First-principles data

amorphous In46Sn42Si12 oxide
functional: r2SCAN+rVV10
remark: a learned potential made the glass
dens.: 6.231 g/cm³
elastic modulus: 108 GPa
average cation CN: 5.53
average nearest-neighbor bond length: 2.068 Å
formation energy: -1.91 eV atom⁻¹

amorphous As18Si12Ge7S63
functional: a learned potential
dens.: 2.347 g/cm³
atomic density: 33.54 atoms/nm³
⟨r⟩: 2.567

amorphous Hf57Nb23Ti20 oxide
functional: r2SCAN+rVV10
remark: a learned potential made the glass
dens.: 7.161 g/cm³
elastic modulus: 125 GPa
average cation CN: 6.15
average nearest-neighbor bond length: 2.050 Å
formation energy: -3.42 eV atom⁻¹

amorphous aluminum hafnium yttrium oxynitride (Hf/(Al+Hf+Y) = 0.27, Y/(Al+Hf+Y) = 0.27, N/(N+O) = 0.46)
functional: r2SCAN+rVV10
remark: a learned potential made the glass
dens.: 5.823 g/cm³
elastic modulus: 144 GPa
average cation CN: 5.09
average nearest-neighbor bond length: 2.095 Å
formation energy: -2.58 eV atom⁻¹

amorphous silicon aluminum oxynitride (Al/(Si+Al) = 0.45, N/(N+O) = 0.31)
functional: r2SCAN+rVV10
remark: a learned potential made the glass
dens.: 2.918 g/cm³
elastic modulus: 158 GPa
average cation CN: 4.22
average nearest-neighbor bond length: 1.754 Å
formation energy: -2.40 eV atom⁻¹

a-Si0.6La0.25Al0.15O1.8
functional: a learned potential
dens.: 3.390 g/cm³
atomic density: 67.73 atoms/nm³
average cation coordination: 4.752

Fe0.4Co0.35B0.25 amorphous alloy
functional: r²SCAN
remark: a learned potential made the glass
dens.: 7.673 g/cm³
⟨CN⟩: 12.1
average nearest-neighbor bond length: 2.413 Å
formation energy: -0.00803 eV atom⁻¹

a-Al0.52Si0.48O1.74
functional: a learned potential
dens.: 2.511 g/cm³
atomic density: 74.85 atoms/nm³
average cation coordination: 4.155

a-Sn0.58Si0.25In0.11Ga0.06O1.92
functional: r2SCAN+rVV10
remark: a learned potential made the glass
dens.: 5.417 g/cm³
elastic modulus: 102 GPa
average cation CN: 5.30
average nearest-neighbor bond length: 1.990 Å
formation energy: -2.02 eV atom⁻¹

a-Se0.61Ge0.3Te0.09
functional: r2SCAN+rVV10
remark: a learned potential made the glass
dens.: 4.327 g/cm³
elastic modulus: 15.6 GPa
⟨CN⟩: 2.60
average nearest-neighbor bond length: 2.410 Å
formation energy: -0.169 eV atom⁻¹

amorphous Si33Ge29Se38
functional: r2SCAN+rVV10
remark: a learned potential made the glass
dens.: 3.972 g/cm³
elastic modulus: 48.0 GPa
⟨CN⟩: 3.24
average nearest-neighbor bond length: 2.392 Å
formation energy: -0.0939 eV atom⁻¹

amorphous Si38Te57Se5
functional: r2SCAN+rVV10
remark: a learned potential made the glass
dens.: 4.170 g/cm³
elastic modulus: 18.8 GPa
⟨CN⟩: 2.77
average nearest-neighbor bond length: 2.504 Å
formation energy: -0.00367 eV atom⁻¹